| compound | space group | case | functional | remark | top zone-centre optical mode [cm⁻¹] |
|---|---|---|---|---|---|
| ordered Mg0.5Zn0.5O | No. 166 | -1% uniaxial strain along [1-100] | GGA-PBEsol | without LO-TO splitting | 538 |
| GdLaPt4 intermetallic | No. 216 | - | PET-OMat-S (machine-learned potential) | without LO-TO splitting | 202 |
| FeCoNi intermetallic | No. 44 | - | EAM (force field) | without LO-TO splitting | 265 |
| rock-salt indium(II) telluride | - | -3% uniaxial strain along [001] | r²SCAN | without LO-TO splitting | 118 |
| C15 LaNi2 | Fd-3m | - | r²SCAN | without LO-TO splitting | 214 |
| vanadium hafnium niobium oxide (VHf2NbO8) | No. 35 | - | PET-OMat-S (machine-learned potential) | without LO-TO splitting | 776 |
| Ge5Si3 | P3m1 | at 6 GPa | GGA-PBEsol | without LO-TO splitting | 500 |
| CsCl-type nickel monoaluminide | - | +1% biaxial strain in the (001) plane | MEAM (force field) | without LO-TO splitting | 306 |
| ordered Sn0.25Si0.75 | No. 115 | -3% biaxial strain in the (001) plane | GGA-PBE | without LO-TO splitting | 466 |
| Cs2RhCl3I3 | No. 160 | - | SevenNet-l3i5 (machine-learned potential) | without LO-TO splitting | 288 |
| ordered Sn0.5Si0.5O2 | No. 65 | +0.5% biaxial strain in the (010) plane | GGA-PBEsol | without LO-TO splitting | 816 |
| InSbSe2Te | No. 160 | - | PBE+D3(BJ) | without LO-TO splitting | 186 |
| cadmium mercury telluride (Cd2HgTe3) | No. 119 | - | SevenNet-0 (machine-learned potential) | without LO-TO splitting | 139 |
| Ge2NBr | - | sheet | SevenNet-l3i5 (machine-learned potential) | without LO-TO splitting | 540 |
| CdHgTe2 | P-4m2 | +2% biaxial strain in the (100) plane, other dimensions held | SevenNet-0+D3(BJ) (machine-learned potential) | without LO-TO splitting | 134 |
| InB3N4 | No. 215 | - | GFN1-xTB (tight binding) | without LO-TO splitting | 892 |